DFT results

Rb₂CeBr₄Cl₂ (C2/m)
functional: r2SCAN+rVV10
volume: 33.3 A^3/atom

C₁₄H₈Br₂O₂ (P2₁2₁2)
functional: r2SCAN+rVV10
volume: 11.2 A^3/atom

Rh3Pd2Ga3 (Immm)
functional: r2SCAN
volume: 14.0 A^3/atom

TaFeRh6 (P4/mmm)
functional: r2SCAN
volume: 14.0 A^3/atom